## SrRuSi2 in Cmcm
r²SCAN results
net magnetic moment μ: 0.00 μB/atom

## Sn2GeO6 in Pbcn
the study of doping limits (r2SCAN, against HSE06's band edges) results
p-type pinning level E_pin − E_VBM: 1.24 eV
n-type doping limit below the conduction band minimum: -1.98 eV

## MgAl2O4 in Pmma
HSE results
theoretical bandgap: 6.45 eV

## TiCoCu2 in Pmmn
r²SCAN results
G: 58 GPa
tensile modulus: 156 GPa

## Li4HgCdSn2S8 in P1
r2SCAN+rVV10 results
average volume per atom: 22.6 Å^3/atom

## Cd14TiSe16 in P-42_1m
r2SCAN+rVV10 results
average volume per atom: 28.4 Å^3/atom

## NaBa8Cu3(AsO4)7(SO4) in P1
r2SCAN+U results
remark: without LO-TO splitting
maximum zone-center phonon frequency (no LO-TO splitting): 1165 cm^-1

## Sr3MoO6 in R-3
derived from the study of a defect (r2SCAN, against HSE06's band edges), and from the study of self-trapping (r2SCAN, with the carrier's self-interaction removed) results
ΔE for replacing h⁺ with H⁺: -1.48 eV